| Crystal | Space group | System | Theory | Result |
|---|---|---|---|---|
| NbV2Ga2 | C2/m | (001) surface, 4.8 Å film | HSE03 | work function 3.02 eV |
| chalcopyrite cadmium tin arsenide | - | gallium on the cadmium site, on 1 of 8 sublattice sites | MACE-MPA-0 (machine-learned potential) | substitution energy 0.03 eV |
| Ta12SnAu3 | Fm-3 | - | HSE06 | calculated band gap 0.00 eV |
| (010)-oriented monoclinic Sr$_{3}$In$_{4}$Ga$_{2}$ surface | C2/m, no. 12 | 9.7 Å thick layer | r2SCAN+SOC | density of states within about 0.2 eV of the Fermi level 0.606 states/eV per atom |